Formula & Space group & Case & Functional & Computed VBM–CBM gap [eV] \\
\hline
Fe$_3$Al$_2$B$_2$ (iron aluminum boride) & No. 65 & (100) slab, t$_{film}$ = 7.2 Å & HSE12 & 0.00 \\
Ca-La compound CaLa$_5$ & No. 123 & (110) slab, t$_{film}$ = 5.1 Å & HSEsol & 0.00 \\